First-principles data

[r²SCAN+rVV10] Pt(111)-(2×2) with 0.25 ML of O in fcc sites, surface O atom (bonded to 2 Pt, and to Ru of the adsorbate; 0.3 Å above the adsorbate-free surface's top heavy atom) beside the adsorbed product of the step Ru(dmbd)(CO)3 → Ru(dmbd)(CO)2* + CO* (dmbd = 2,3-dimethylbutadiene), at a coverage of 0.94/nm² (remark: the program warned about the relaxation's electronic state; the product may have lower forms): shortest bond length O-Pt = 2.02 Å, longest bond length O-Pt = 2.03 Å, bond length O-Ru (to the adsorbate) = 2.10 Å
[HSE06 ΔSCF on r²SCAN+rVV10 geometries] hydroxylated monoclinic (-111) HfO2 with surface densities of 2.3 × 10¹⁴ cm⁻² terminal OH, 2.3 × 10¹⁴ cm⁻² bridging OH and 2.3 × 10¹⁴ cm⁻² H2O, surface Hf atom (bonded to 6 O; 2.3 Å below the adsorbate-free surface's top heavy atom) beside intact adsorbed Hf(NEtMe)4, at a coverage of 0.76/nm² (remark: its lab check passed, but had no case like this; its calibration, in a metal, may not carry over; at best metastable, as a reacted form is lower; a bond of the surface opens; less sure for a transition metal in a compound): core-level Hf 4f7/2 binding energy (from the vacuum level of the adsorbate-free surface, calibrated to one measured line) = 20.89 eV
[optB88-vdW//rev-vdW-DF2] RhCl(CO) adsorbate on RhSi(011) in the MnP structure type (axis setting b < a < c), Si-terminated and precovered with 3.8 Cl atoms per nm², simulation cell of 1.58 nm² in the surface plane (remark: the same calculation in rev-vdW-DF2 missed its lab check on clean surfaces; an adsorbed state may be short-lived): change in adsorption energy from the clean surface (positive if weaker) = 0.12 eV
[harmonic transition-state theory on r²SCAN+rVV10//rev-vdW-DF2] decomposition of Co(CO)3(NO)* to Co(CO)2(NO)* + CO* on the (110) face of CoAl terminated by both aluminum and cobalt and carrying 14.3 Al adatoms per square nanometer, simulation cell of 0.91 nm² in the surface plane (remark: the same calculation in rev-vdW-DF2 missed its lab check on clean surfaces' barriers; the surface itself rearranges; the layer rearranges into a lower form than its reference; an adsorbed state may be short-lived; only an estimate, as no saddle converged; the slab's lower magnetic state isn't used; may be too fast, as any rise to the separated fragments isn't counted): log10 of the forward rate constant in s⁻¹ (200 °C) = 6.5, log10 of the forward rate constant in s⁻¹ (300 °C) = 7.6, log10 of the forward rate constant in s⁻¹ (400 °C) = 8.4